[DD-PBE0 on HSE06 geometries] B4 OZn, lead substituting for zinc, charge +1, spin 1/2, about C3v symmetry, nucleus: Pb with 4 O at 2.17 to 2.19 Å, part of the defect and with the most spin (remark: the isotropic part lacks core polarization): Fermi-contact hyperfine coupling of ²⁰⁷Pb = 26230 MHz, anisotropic ²⁰⁷Pb hyperfine constant b (A∥ = a + 2b) = 2.56 MHz